First-principles data

- hydroxylated h-La₂O₃(0001) (10.0 OH nm⁻²), band of the O-H stretch of weakly hydrogen-bonded OH bonded to Hf and two La (one mode per cell) at the reacting site after the step O-HfCl3* + H2O → O-HfCl2(OH)* + HCl (earlier: HfCl4 binds at O-H and loses Cl as HCl), A_cell = 1.2 nm²: rev-vdW-DF2 (remark: such values missed their lab check in r2SCAN+rVV10; one of several forms of this termination; the product may have lower forms) harmonic wavenumber 3574 cm-1
- antiferrodistortive strontium titanium trioxide, Mg substitutional on Ti (MgTi), spin magnetic moments of 0 and 1 μB in charge states 0 and -1, respectively, metastable in charge state -1: HISS (remark: one charge is never the lowest (negative U); one vibration describes it poorly; depends on the cell's size; may include a distortion of the host itself; from an extrapolated curve; such barriers missed their lab check, and real ones can be far lower) classical capture barrier from the configuration-coordinate curves (electron capture at charge 0) 0.34 eV, Marcus capture barrier (electron capture at charge 0) 0.18 eV, Marcus capture barrier (hole capture at charge -1) 0.50 eV
- tantalum heminitride (Ta₂N) (P-3m1, no. 164), freestanding 0.44-nm-thick (10-10)-oriented thin film, atomic layers: 5, termination: Ta on both faces, as-cut spacing to next Ta layer: 0.89 Å, temperature: 300 K, transport direction: [1-210]: r²SCAN (remark: not checked against measurements) ballistic conductance per width (Fermi level shifted by -0.2 eV) 8.36 G₀/nm, ballistic conductance per width (Fermi level shifted by -0.1 eV) 7.64 G₀/nm, ballistic conductance per width (Fermi level shifted by +0.1 eV) 6.08 G₀/nm, ballistic conductance per width (Fermi level shifted by +0.2 eV) 5.07 G₀/nm
- SiO₂ (amorphous, surface OH: 4.1 nm⁻²), band of the Si-O stretch of OH bonded to Si (the lower in wavenumber of 2 such; one mode per cell) at the reacting site before the step O-H* + O-Ru(EtCp)* → (O)2Ru* + EtCpH (earlier: Ru(EtCp)(dmpd) binds at O-H and loses dmpd as Hdmpd; dmpd = 2,4-dimethylpentadienyl), A_cell = 1.5 nm²: rev-vdW-DF2 (remark: one small patch, and a learned potential made the glass) mean length of the stretching bonds 1.652 Å
- amorphous oxide with a metal composition of In:Ga:Zn = 1:4:1, O atom (bonded to 1 In, 2 Ga and 1 Zn; 2.57 Å from the defect) at an O vacancy (charge +2; the missing O was bonded to 1 In, 2 Ga and 1 Zn; nearest metals Ga at 1.9 Å, Zn at 2.2 Å, In at 2.3 Å, Ga at 2.4 Å and Ga at 3.5 Å): HSE06 on r2SCAN geometries (remark: such values missed their lab check; a learned potential made the glass; includes a lasting rearrangement of the glass) quadrupole coupling C_Q of ¹⁷O -3.06 MHz
- lone Ga adatom on Ti-terminated TiN(111) with nothing else adsorbed: rev-vdW-DF2 (remark: the program warned about an electronic state) distance to the nearest Ti atom (at its lowest site) 2.62 Å, height above the clean surface's outermost atom (at its lowest site) 1.97 Å, Bader charge (at its lowest site) -0.65 e, magnitude of its Hirshfeld spin moment (at its lowest site) 0.00 μB
- reaction Sc(N(CH3)2)2* + H* → Sc(N(CH3)2)* + HN(CH3)2* on Sc/Si-terminated ScSi(010) (axes c < a < b): r2SCAN+rVV10//rev-vdW-DF2 (remark: this method puts whole depositions too far uphill) reaction energy (each species adsorbed separately) 1.38 eV
- amorphous In-Zn oxide (In:Zn = 1:2), O atom (bonded to 4 Zn; 3.90 Å from the defect) at interstitial H (charge -1; as H on metal; nearest metals In at 1.9 Å, Zn at 2.0 Å, In at 2.2 Å, In at 3.2 Å and In at 3.2 Å): HSE06 on r2SCAN geometries (remark: such values missed their lab check; a learned potential made the glass; usually not the lowest form at this charge) quadrupole coupling C_Q of ¹⁷O -4.04 MHz
- amorphous In-Ga oxide (In:Ga = 1:2), O atom (bonded to 1 In and 2 Ga; 3.11 Å from the defect) at an O vacancy holding two H (charge +2; as one H on metal and a hydroxyl; the missing O was bonded to 2 Ga; nearest metals Ga at 1.8 Å, Ga at 2.0 Å, Ga at 2.7 Å, In at 3.3 Å and In at 3.5 Å): LAK on r2SCAN geometries (remark: such values missed their lab check; a learned potential made the glass) quadrupole coupling C_Q of ¹⁷O 4.91 MHz
- clean Pt(111), ordered monolayer of the alkyne C6H10 (R-C≡CH → RCC* + ½ H2, R = butyl), molecular coverage 3.75 nm⁻², 1 per periodic cell: rev-vdW-DF2 number of gauche bonds in the tails 0 per cell, mean number of bonds to the surface 4 per molecule, mean bond length from the molecule's C to the surface's Pt 2.08 Å
- amorphous gallium zinc oxide with an atomic Ga:Zn ratio of 2:1, O atom (bonded to 3 Ga; 3.90 Å from the defect) at interstitial H (charge -1; as a hydroxyl; nearest metals Ga at 2.4 Å, Ga at 2.4 Å, Ga at 2.7 Å, Zn at 2.8 Å and Ga at 3.1 Å): r²SCAN (remark: such values missed their lab check; a learned potential made the glass; metals trap two of the electrons; includes a lasting rearrangement of the glass) quadrupole coupling C_Q of ¹⁷O 5.42 MHz, field-gradient asymmetry η 0.13
- amorphous In-Ga oxide (In:Ga = 1:5), O atom (neighbours Ga at 1.87 Å (which has 4 O), Ga at 1.93 Å (4 O), Ga at 1.95 Å (5 O); 2.26 Å from the defect) at an O vacancy (charge 0; the missing O was bonded to 1 In and 2 Ga; nearest metals Ga at 1.6 Å, Ga at 2.1 Å, In at 2.2 Å, Ga at 3.0 Å and Ga at 3.3 Å), 1 eV broadening, energy scale calibrated to ZnO's measured peak: r2SCAN with a full core hole (remark: not checked against measurements; a learned potential made the glass) peak cross-section of the O K-edge absorption (1st of 2 peaks) 1.17 Mb, peak cross-section of the O K-edge absorption (2nd of 2 peaks) 0.76 Mb
- reaction Ni(CH2CHCH2)(Cp)* → Ni(cyclo[CCHCHCHCH])(CH2CHCH2)* + H* on Si-terminated NiSi2(111) precovered with 7.8 Cl per nm², lateral cell area: 1.15 nm²: rev-vdW-DF2 (remark: the surface itself rearranges; the layer rearranges into a higher form than its reference, and a lower one may exist; a lower path may have been missed) C-H distance in the transition state (breaking bond) 1.45 Å, magnitude of the transition state's imaginary frequency (rigid slab) 921 cm-1, net Bader charge on the adsorbate in the transition state -0.21 e, zero-point correction to the forward barrier -0.16 eV
- amorphous gallium zinc oxide with an atomic Ga:Zn ratio of 1:1, O atom (bonded to 2 Ga and 1 Zn; 3.68 Å from the defect) at interstitial H (charge +1; as a hydroxyl; nearest metals Ga at 2.4 Å, Ga at 2.4 Å, Zn at 2.5 Å, Zn at 2.6 Å and Zn at 2.9 Å): r²SCAN (remark: not checked against measurements; a learned potential made the glass; without the cell's charged background, about 0.2 eV higher per unit of positive charge; with the core hole its sign may differ) initial-state O 1s binding-energy shift (relative to its element's mean in the defect-free film) 0.16 eV, initial-state O 1s binding-energy shift (relative to the same atom without the defect) 0.13 eV
- corundum (aluminum(III) oxide), defect pair of a H interstitial defect and a Ca substitutional on Al (Hᵢ–Ca_Al), charge -1, spin 1/2, about C1 symmetry, nucleus: Ca with 6 O at 2.07 to 2.29 Å, part of the defect, 2.71 Å from the atom with the most spin: PBEsol on HSE06 geometries (remark: this charge is never the stable one) quadrupole coupling eQVzz/h of ⁴³Ca -3.99 MHz, net spin on the atom (in its Voronoi cell) -0.002 electrons
- Co(acac)2 + O → Co(acac) + CH₃C(O)₂CHC(CH₃)O, all adsorbed on Co(0001), acac: acetylacetonate: harmonic transition-state theory on r2SCAN+rVV10//rev-vdW-DF2 (remark: the same calculation in rev-vdW-DF2 missed its lab check on barriers; its magnetic state may differ from rev-vdW-DF2's; only an estimate, as no saddle converged) log10 of the forward rate constant in s⁻¹ (200 °C, per site at unit coverages) -10.5, log10 of the forward rate constant in s⁻¹ (300 °C, per site at unit coverages) -6.5, log10 of the forward rate constant in s⁻¹ (400 °C, per site at unit coverages) -3.6, log10 of the backward rate constant in s⁻¹ (300 °C, per site at unit coverages) -4.8
- IGZO (ZnInGaO₄) (R3m, no. 160), Mn substitutional on Zn (MnZn), modeled as ordered, net defect charge +1 e, 2S = 4, defects at 1 × 10²⁶ m⁻³, scattering by free carriers omitted: r2SCAN + T-matrix and Boltzmann transport (remark: this method missed its lab check on dopants that give free carriers; the defect's scattering is probably a little low; leaves out scattering by the defect's spin or reorientation; the real, disordered material conducts heat much less well) mean phonon-defect scattering rate (0.5 THz) 0.012 ns⁻¹, mean phonon-defect scattering rate (1 THz) 0.20 ns⁻¹, mean phonon-defect scattering rate (1.5 THz) 1.3 ns⁻¹, mean phonon-defect scattering rate (2 THz) 3.5 ns⁻¹, mean phonon-defect scattering rate (3 THz) 45 ns⁻¹, mean phonon-defect scattering rate (4 THz) 29 ns⁻¹
- aminated m-HfO₂(001) bearing 3.8 μ-NH₂ and 3.8 μ-OH per nm², recoil ejection of Hf from the surface, surface-normal outward recoil, Hf with 5 Hf-O / 1 Hf-N bonds to the surface, 2.15 Å below the topmost atom, lateral cell 1.06 nm², 0 K: r2SCAN molecular dynamics (remark: not checked against measurements) outward kinetic energy left to the HfO(NH2)(OH) once it has escaped (estimated after a recoil of 19.91 eV) 7.36 eV, outward kinetic energy left to the HfO(NH2)(OH) once it has escaped (estimated after a recoil of 33.18 eV) 18.96 eV
- PtS₂ monolayer on a polar CuBiP₂S₆ monolayer, commensurate √3×√3 on 1×1 cells, rotated by 30°, strain applied to the polar layer, as its dipole turns from pointing away from PtS₂ to pointing at it: optB86b-vdW (remark: not checked against measurements) change in energy -1.11 meV/Å², change in the electrostatic potential step (vacuum above minus below) 0.579 V, change in the mean electrostatic potential at PtS2's atoms relative to the polar layer's 0.322 V
- the reaction CNH* → NH* + C* on Al/Cu-terminated η2-CuAl(001) (axes b < c < a): RPBE//rev-vdW-DF2 (remark: the surface itself rearranges) activation barrier from the adsorbed reactant 1.17 eV
- SiH₂I₂* → SiHI₂* + H* elementary reaction on Si-terminated CoSi₂ ((111) facet) with 3.4 ethylcyclopentadienyl groups per nm² preadsorbed, lateral cell area: 1.49 nm²: harmonic transition-state theory on RPBE//rev-vdW-DF2 (remark: the layer has a lower arrangement that the search missed; the barrier may be too low, as DFT didn't follow the whole path; the reactant is unbound in this method, so this means little) log10 of the forward rate constant in s⁻¹ (200 °C) -10.5, log10 of the forward rate constant in s⁻¹ (300 °C) -6.4, log10 of the forward rate constant in s⁻¹ (400 °C) -3.5
- amorphous gallium zinc oxide with an atomic Ga:Zn ratio of 5:1, Ga atom (bonded to 6 O; to 5 O without the defect; 2.47 Å from the defect) at interstitial H (charge -1; as a hydroxyl; nearest metals Ga at 2.4 Å, Ga at 2.5 Å, Ga at 2.8 Å, Ga at 3.0 Å and Ga at 3.2 Å): HSE06 on r2SCAN geometries (remark: such values missed their lab check; a learned potential made the glass; metals trap two of the electrons; includes a lasting rearrangement of the glass; the sign means little, as η is near 1) quadrupole coupling C_Q of ⁷¹Ga -11.1 MHz
- GaAs(110) slab with 4.4 HBr per nm² adsorbed on its originally bare surface, A = 1.35 nm² per surface cell: r2SCAN+rVV10 (remark: from a provisional projection) mean ICOHP of the intact back bonds to As before the modification (surface Ga bonded to 1 Br of the added atoms) -5.45 eV, mean ICOHP of the intact back bonds to As after the modification (surface Ga bonded to 1 Br of the added atoms) -4.96 eV
- H-saturated diamond(100)-(2×1) dimer rows, one H per dimer atom, etch step (*C)2(*CH)CH + I(g) → (*C)2(*CH)C• + HI(g) (I• taking H), A = 1.01 nm² per surface cell: RPBE//r2SCAN+rVV10 (remark: not checked against measurements; without the halogen atom's spin-orbit coupling) reaction energy (from the separated reactants to the separated products) 1.12 eV
- a shorted capacitor of polar (Pca21) ZrO2 (001) between Ti-ended TiN(111) electrodes, 8 cation planes thick, rock-salt TiN strained to fit the film, abrupt single-domain model, polarization counted from cubic fluorite, with 1 O removed for each outermost cation at its top interface, polarized toward the top interface: PBEsol on r2SCAN+rVV10 geometries (remark: the same calculation in HSE06 missed its lab check; a band edge is near the Fermi level in r2SCAN+rVV10, so carriers may spill into the film; electrons in the film probably pin an interface's barrier; the film became distorted at an interface) electron barrier (interface that the polarization points away from) 0.73 eV, electron barrier (interface that the polarization points toward) 0.16 eV, hole barrier (interface that the polarization points away from) 3.13 eV, hole barrier (interface that the polarization points toward) 3.70 eV
- 4H-carborundum, Ag substitutional on Si (AgSi), 4H polytype, charge -1, spin 1, on the hexagonal site of Si, about C3v symmetry, nucleus: Si with 4 C at 1.84 to 1.90 Å, 1.84 Å from the atom with the most spin, mean of 6 alike: DD-PBE0 on HSE06 geometries net spin on the atom (in its Voronoi cell) 0.016 electrons
- α-gallium mononitride, defect pair of a Mg substitutional on Ga and a Be substitutional on Ga (MgGa–BeGa), total magnetization (μB): 1 for q = -1, 0 for q = -2: HSE (remark: the pair isn't bound at some charges) transition level above valence band (-1/-2) 0.93 eV, transition level below conduction band (-1/-2) 2.28 eV
- one adsorbed Cl atom on an Ir(110) substrate: RPBE (remark: not checked against measurements) adsorption energy from the free atom (negative if bound) -3.130 eV
- zinc-blende InP (F-43m), Rh on In's site, net spin 2 μB at charge 0 and 3 μB at charge -1: DD-r2SCAN + one-dimensional multiphonon theory with HSE06 coupling (remark: the spin is unsure; such values missed their lab check badly, and real capture can be far faster) direct multiphonon capture cross-section at 300 K (electron capture at charge 0) 1.3e-20 cm²
- Al(111)/w-AlN(0001)/Al(111) capacitor in short circuit, 8 cation planes thick, fcc Al strained to fit the film, abrupt single-domain model, polarized from bottom to top, with one N vacancy in the outermost layer at the bottom interface, one per 58 Å², neutral cell, planes counted from the interface that the polarization points away from: r2SCAN+rVV10 (remark: not checked against measurements; an electrode reconstructed) mean cation Bader charge in cation plane 1 2.17 e, mean cation Bader charge in cation plane 2 2.40 e, mean cation Bader charge in cation plane 3 2.40 e, mean cation Bader charge in cation plane 4 2.40 e, mean cation Bader charge in cation plane 5 2.40 e, mean cation Bader charge in cation plane 6 2.40 e
- bare MgO(100), reaction MgCl2(NMe3)2* + 2 H* (on O) → Mg vacancy holding 2 H + MgCl2(NMe3)2(g) at a top Mg atom (originally bonded to 5 O), 1.41 nm² cell: RPBE//r2SCAN+rVV10 (remark: not checked against measurements; a state may be metastable) desorption energy of the etch product 0.01 eV
- CH₂C(CH₂)NH on Al-terminated NiAl(100): optB88-vdW//rev-vdW-DF2 (remark: the same calculation in rev-vdW-DF2 missed its lab check) formation energy (against CH4(g), NH3(g) and H2(g)) 0.72 eV